crystal  symmetry  case  theory  remark  result
Zn(acac)2 adsorbed on α-cristobalite SiO2(101) with 4.9 single silanols per nm²  -  coverage 0.61 per nm², intact  RPBE-D3//r2SCAN+rVV10  the same calculation in r2SCAN+rVV10 missed its lab check  adsorption energy (negative if bound) -1.20 eV
a single Cu adatom on Mo(110) with Ti in a quarter of its top layer  -  -  RPBE  the same calculation in r2SCAN+rVV10 missed its lab check on metal adatoms; the added element's arrangement is assumed  adatom adsorption energy E_ads (gas-phase atom as zero, negative if bound) -3.024 eV
β-Ga2O3  C2/m, No. 12  Br atom occupying an O lattice site (Br_O), 4i site, CN = 3 (Ga), mean d = 1.91 Å  r2SCAN with HSE06 band edges  the carriers may be the host's own; a charge may not be stable; a further charge may be stable; this method missed its lab check  q_max (stable charge states) 2 e
4H-SiC  -  Mg atom occupying a Si lattice site complexed with a N atom occupying a C lattice site (Mg_Si–N_C), 4H polytype, charge -1, Cs symmetry, local vibrational mode: the 2nd highest of 2, in a phonon gap  r2SCAN  its lab check passed, but had no case like this  isotopic shift in harmonic frequency on replacing the defect's ¹⁴N with ¹⁵N -8.0 1/cm
gaseous Hf(OH)(OMe)3  -  -  PBE0-D3(BJ)  -  minimum Hf-O distance from the central atom to a ligand 1.913 angstrom; d_max(Hf-O), center to ligand 1.934 angstrom; IAO atomic charge at the Hf center 1.60 e; QTAIM atomic charge q(Hf) at the central atom 2.70 e
Al(N(CH3)2)2(CH3) adsorbed on Al-terminated Al3Ta(110)  -  -  rev-vdW-DF2  -  change in zero-point energy upon adsorption 0.06 eV; q_Bader(ads) -0.75 e; adsorption-induced work function change at a coverage of one adsorbate per 1.4 nm² -0.57 eV; highest-frequency harmonic mode of the adsorbate 3006 1/cm
zinc-blende Si0.5Ge0.5  -  F interstitial (F_i), an ordered alloy, charge -1, C3v symmetry, local vibrational mode: the highest of 3, mainly a stretch of Si-F, in a phonon gap  r2SCAN  the cell may be too small; may depend on the cell's size and k-points  kinetic energy distribution (KED) fraction for the F atom in the defect 0.31; kinetic energy distribution (KED) fraction for one silicon atom 1.85 Å from the defect's fluorine 0.28; angular deviation from ⟨111⟩ of the motion of the fluorine atom in the defect 0 °
dissociative attachment of a free electron to ReO2F3 (gas phase, products ReOF3⁻ and O)  -  -  B2GP-PLYP-D3(BJ)//ωB97X-D3(BJ)  not checked against measurements  thermochemical reaction threshold ΔE(0 K) 3.06 eV
amorphous oxide with a metal composition of In:Ga:Zn = 10:1:1  -  O atom (bonded to 3 In; 3.26 Å from the defect) at interstitial H (charge +1; as a hydroxyl; nearest metals Ga at 2.4 Å, In at 2.6 Å, In at 2.9 Å, In at 3.1 Å and In at 3.3 Å)  LAK on r2SCAN geometries  such values missed their lab check; a learned potential made the glass; includes a lasting rearrangement of the glass  ¹⁷O quadrupolar coupling constant C_Q 3.97 MHz
low-density a-InGaZnO4 model with ρ = 4.75 g·cm⁻³  -  In atom (neighbours O at 2.05, 2.09, 2.10 and 2.11 Å; nearest metal Ga at 2.96 Å; 2.01 Å from the defect) at an O vacancy (charge +1; the missing O was bonded to 3 In; nearest metals In at 1.8 Å, In at 2.0 Å, In at 2.2 Å, Zn at 3.2 Å and Zn at 3.4 Å)  HSE06 on r2SCAN geometries  a learned potential made the glass; this form is never the stable one in HSE06  integrated s spin density within the atom's PAW sphere 0.020 electrons; spin-up minus spin-down p occupancy of the atom's PAW sphere 0.024 electrons; d contribution to the atomic spin moment inside the PAW sphere 0.012 electrons
bare (001) surface of monoclinic HfO2  -  surface O atom (bonded to 2 Hf, and to Si of the adsorbate; 0.1 Å above the adsorbate-free surface's top heavy atom) beside reacted SiMe3Cl (split into C3H9Si (on O) and Cl (on Hf)), areal coverage of 0.95 per square nanometer  PBEsol ΔSCF on r2SCAN+rVV10 geometries  its lab check passed, but had no case like this; the surface is metastable, as it has a lower form; other products may be lower  BE(O 1s) relative to E_vac of the surface prior to adsorption (single-line experimental calibration) 536.79 eV; O 1s BE shift from the substrate signal 0.60 eV
the gas-phase dissociation Pd(allyl)(NH2) → Pd(NH2) + allyl  -  -  CCSD(T)//ωB97X-D3(BJ)  not checked against measurements  BDE(0 K) 3.03 eV
electron-induced heterolysis RhCl(NH2) → RhCl⁺ + NH2⁻ in the gas phase  -  -  PBE0-D3(BJ)//ωB97X-D3(BJ)  not checked against measurements; a ground state's spin is unsure  thermochemical reaction threshold ΔE(0 K) 10.80 eV
otherwise Cl-covered Si(001)-2×1  -  reaction H* + H* → H2(g) (recombinative desorption) at the two atoms of one dimer (Si-H and Si-H), 2.36 nm² cell  HSE06-D3(BJ)//r2SCAN+rVV10  r2SCAN+rVV10 missed its lab check on barriers  activation energy 2.63 eV; activation energy of the reverse reaction starting from the adsorbed products 0.50 eV
gaseous Mo(MeCp)(CO)2  -  name: dicarbonyl(methylcyclopentadienyl)molybdenum  B2GP-PLYP-D3(BJ)//ωB97X-D3(BJ)  not checked against measurements; spin-contaminated  E(neutral) − E(anion) at the anion's equilibrium geometry 2.14 eV
reaction Rh(acac)(cod)* → Rh(acac)* + cod* on Rh(111) precovered with 2.5 CH3 per nm²  -  1.57 nm² cell, acac: acetylacetonate, cod: 1,5-cyclooctadiene  harmonic transition-state theory on optB88-vdW//rev-vdW-DF2  the same calculation in rev-vdW-DF2 missed its lab check on clean surfaces' barriers; the search may have missed a lower arrangement of the layer; DFT didn't follow the whole path; may be too fast, as any rise to the separated fragments isn't counted  log10 of the reactive sticking coefficient at 300 °C, neglecting site blocking by the layer 0.0
WCl5* on Si-terminated tetragonal WSi2(112) precovered with 14.5 Si*/nm²  -  supercell area of 1.24 nm²  r2SCAN+rVV10//rev-vdW-DF2  the same calculation in rev-vdW-DF2 missed its lab check on clean surfaces; the search may have missed a lower arrangement of the layer  adsorption energy E_ads (negative = bound) -3.24 eV; ΔE_ads relative to the clean surface (positive = weaker adsorption) -0.04 eV
Ge-substituted Pca2₁ Hf0.5Zr0.5O2, 6.25% of cation sites  -  (001) film, -2% epitaxial strain, one Hf15Zr15Ge2O64 SQS supercell  r2SCAN+rVV10  -  mean q_B(Ge) 2.52 e; mean q_B(Hf) 2.72 e; mean q_B(Zr) 2.69 e; mean q_B(O) -1.35 e
Ir  Fm-3m, No. 225  substrate-free layer, 0.96 nm thick, parallel to the (100) plane, 5-layer slab at 300 K, current in the [011] direction  r2SCAN  not checked against measurements  ballistic conductance per unit width at E − E_F = -0.2 eV 21.2 G₀/nm; ballistic conductance per unit width at E − E_F = -0.1 eV 21.0 G₀/nm; ballistic conductance per unit width at E − E_F = +0.1 eV 20.8 G₀/nm; ballistic conductance per unit width at E − E_F = +0.2 eV 21.2 G₀/nm
isolated slab with 6 metal-atom layers built from bulk P21/c HfO2 in the (-111) orientation  -  bare, doped with 1 La for Hf and 1 interstitial H per 44 Å² cell, dopants in the second cation layer  LDA on r2SCAN+rVV10 geometries  the same calculation in r2SCAN+rVV10 missed its lab check  E_seg(La) relative to mid-slab sites (negative if the segregated site is preferred) -0.084 eV per La
the gas-phase reaction [BiI3]2 → 2 BiI3  -  -  CCSD(T)//PBE0-D3(BJ)  not checked against measurements  Δ_dissH(298 K) 48.8 kJ/mol
the reaction Ta(NH)I2* → Ta(HI)NI* on N-terminated ε-TaN(10-11)  -  -  harmonic transition-state theory on rev-vdW-DF2  this method missed its lab check on barriers  log10 of the forward rate constant in s⁻¹ at 200 °C -12.5; log10 of the forward rate constant in s⁻¹ at 300 °C -8.0; log10 of the forward rate constant in s⁻¹ at 400 °C -4.8; log10 of the reverse rate coefficient in s⁻¹ at 300 °C 7.8
Zr  P63/mmc, No. 194  silicon impurity atoms dissolved  optB86b-vdW on r2SCAN geometries  the same calculation in r2SCAN missed its lab check on differences between solutes  activation energy for vacancy-mediated diffusion at equilibrium, referenced to the most stable site 3.25 eV
the reaction cyclo[CCH(O)CH2CH2CHCH]* + O* → cyclo[CCH(O)CH2CHCHCH]* + OH* on Ru(10-11)  -  -  rev-vdW-DF2  -  stretched C-H bond length in the TS geometry (bond breaking) 1.45 angstrom; H-O bond length in the transition state (forming bond) 1.17 angstrom; magnitude of the imaginary frequency at the transition state in the rigid-slab approximation 1225 1/cm; q_Bader(ads) at the TS -1.45 e; ZPE correction to the forward barrier -0.09 eV